Crystal, Symmetry, System, Method, Remark, Result, measured
elementary step PF2* + * → PF* + F* on Ru(0001), -, -, harmonic transition-state theory on RPBE//rev-vdW-DF2, -, "log10 of the forward rate constant in s⁻¹ (200 °C) 5.4; log10 of the forward rate constant in s⁻¹ (300 °C) 6.7; log10 of the forward rate constant in s⁻¹ (400 °C) 7.6; log10 of the backward rate constant in s⁻¹ (300 °C, per site at unit coverages) 5.8", -
gaseous LuH2, -, name: lutetium dihydride, binary-encounter-Bethe (BEB) theory on Hartree-Fock orbitals with an ωB97M-V threshold, not checked against measurements; Hartree-Fock's electronic state may differ from DFT's, "electron-impact ionization rate coefficient (Maxwellian electrons, kT = 2 eV) 1e-15 m³/s; electron-impact ionization rate coefficient (Maxwellian electrons, kT = 3 eV) 4.6e-15 m³/s; electron-impact ionization rate coefficient (Maxwellian electrons, kT = 5 eV) 1.8e-14 m³/s; electron-impact ionization rate coefficient (Maxwellian electrons, kT = 10 eV) 6.4e-14 m³/s", -
"aqueous conversion of [La(C2H4O7P2)(H2O)5]⁻ (distorted dodecahedral, singlet, ligand bound by 3 phosphoryl O, protonated at alcohol O) to [La(C2H5O7P2)(OH)(H2O)6]⁻ (capped square antiprismatic, singlet, ligand bound by 2 phosphoryl O, protonated at alcohol O and phosphoryl O)", -, "balanced by liquid water; ligand, in any protonation state: 1-hydroxyethane-1,1-diphosphonate", LC-ωPBE-D3(BJ)/SMD//B3LYP-D4 with no outer waters, not checked against measurements, standard Gibbs energy change at 25 °C 34.1 kJ/mol, -
the gas-phase dissociative electron attachment e⁻ + InCl3(NHMe2) → InCl3⁻ + HNMe2, -, -, ωB97M-V//ωB97X-D3(BJ), not checked against measurements, thermochemical threshold energy at 0 K -0.91 eV, -
sapphire (Al2O3), -, "vacancy–C complex (VAl–CAl), charge -2, C3 symmetry, local vibrational mode: the highest of 2, 2-fold degenerate", DFT (r2SCAN), -, "share of the mode's kinetic energy (on the defect's C) 0.74; share of the mode's kinetic energy (on an O 1.29 Å from the defect's C, the highest in share of 3 such) 0.08; share of the mode's kinetic energy (on an O 1.29 Å from the defect's C, the 2nd highest in share of 3 such) 0.08; share of the mode's kinetic energy (on an O 1.29 Å from the defect's C, the 3rd highest in share of 3 such) 0.08", -
an adatom of O on free-standing monolayer WSe2 (2H) under 2% biaxial compression, -, -, hybrid DFT (HSE06), the same atoms are lower as another defect; such values missed their lab check, transition level above valence band (0/-1) 2.37 eV; transition level below conduction band (0/-1) -0.22 eV; transition level relative to the vacuum level (0/-1) -3.03 eV, -
Mo, Im-3m, "(310) surface, unreconstructed, vicinal to (110)", DFT-PBEsol, not checked against measurements, work function 3.95 eV, "work function 4.13 eV ((310) face, relative to emitter average, field emission)"
a-InGaZnO (In:Ga:Zn = 1:3:6), -, "O atom (bonded to 4 Zn; 3.16 Å from the defect) at an O vacancy (charge 0; the missing O was bonded to 1 Ga and 3 Zn; nearest metals Ga at 1.6 Å, Zn at 1.6 Å, Zn at 1.9 Å, Zn at 2.5 Å and Zn at 3.3 Å)", DFT (r2SCAN), such values missed their lab check; a learned potential made the glass, quadrupole coupling C_Q of ¹⁷O 2.24 MHz; field-gradient asymmetry η 0.86, -
polar o-phase (Pca21) Hf0.5Zr0.5O2 (100) film with 6 layers of metal ions and vacuum on both sides, -, "polarization along c, alternating Hf and Zr planes, 1 O per 26 Å² cell on each surface replaced by 2 Cl each", HSE06 on r2SCAN+rVV10 geometries, not checked against measurements; the k-mesh can miss a band edge, ionisation energy (polarization's positive face) 8.65 eV; ionisation energy (polarization's negative face) 8.98 eV; electron affinity (polarization's positive face) 4.40 eV; electron affinity (polarization's negative face) 4.74 eV; calculated band gap (counting any surface states) 4.24 eV, -
a free-standing (101) film of 5 cation layers cut from tetragonal (P42/nmc) HfO2, -, "indexed on a 3.6 × 3.6 × 5.2 Å cell, with 4 × (O replaced by 2 F) on each face per 45 Å² cell", one-shot HSE06 on r2SCAN+rVV10 orbitals and geometries, not checked against measurements, energy of the crystal that it was cut from relative to the bulk monoclinic (P21/c) phase 155.5 meV per cation, -
AlHI(a) → AlI(a) + H(a) on RhAl(110)-Al/Rh, -, -, optB88-vdW//rev-vdW-DF2, the same calculation in rev-vdW-DF2 missed its lab check; a bond is so stretched that an adsorbate may be little more than its pieces, activation barrier from the adsorbed reactant 0.02 eV, -
low-density amorphous structure of InGaZnO4 at 5.53 grams per cubic centimetre, -, "Zn atom (bonded to 4 O at 1.87 to 2.04 Å), defect-free, melt-quenched sample 3", LAK on r2SCAN geometries, such values missed their lab check; a learned potential made the glass, quadrupole coupling C_Q of ⁶⁷Zn 28.9 MHz, -
LiRuIn2, Fm-3m, -, PBEsol + Boltzmann transport, the same calculation in r2SCAN missed its lab check, "electron mean free path at 295 K, as ρλ over the phonon-limited resistivity 9.66 nm; current-weighted electron mean free path at 295 K 10.5 nm", -
interstitial H in amorphous In-Ga oxide (In:Ga = 3:1), -, 180-atom sample no. 2, DFT (r2SCAN), "a learned potential made the glass; the activation energy is too high, to judge by measurements", long-range migration barrier from the deepest site (charge +1) 1.36 eV, -
clean (0001) facet of Co, -, "tricarbonyl(trimethylenemethane)ruthenium adsorbed, 0.84 nm² periodic slab, gas held at 10 Pa", transition-state theory on rev-vdW-DF2//r2SCAN+rVV10, this method missed its lab check on desorption; the adsorbed molecule has a nearly broken bond, "log10 of the equilibrium fractional coverage by the intact molecule, ignoring reactions (250 °C) 0.0", -
N occupying the oxygen site in amorphous 2:2:1 In-Ga-Zn oxide, -, "avg. of 3 sites, 2 In + 1 Ga around the substituted O position", hybrid DFT (HSE06), "a learned potential made the glass; not checked against measurements, and a related check on crystals missed; the RPA puts such levels lower in energy", transition level below conduction band (+1/-1) 0.88 eV, -